Simulation summary

Formula, Case, Theory, Remark, "Ru–F distance in the transition state, breaking bond [Å]", TS F···H distance (bond formation) [Å], "abs(ν_imag) at the TS, rigid slab [cm-1]", net QTAIM charge on the adsorbate in the transition state [e], "ZPE correction to Ea,fwd [eV]"
reaction RuF5* + H* → RuF4* + HF* on Ru/Si-terminated CsCl-type RuSi(110) precovered with 10.3 H per nm², slab area 0.97 × 10⁻¹⁴ cm² per cell, rev-vdW-DF2, "the barrier may be far too high, as the path may not begin at the reactant's lowest pose; the surface itself rearranges; the layer rearranges into a higher form than its reference, and a lower one may exist; a lower path, on which other bonds change too, may exist", 2.29, 1.27, 991, -1.82, -0.05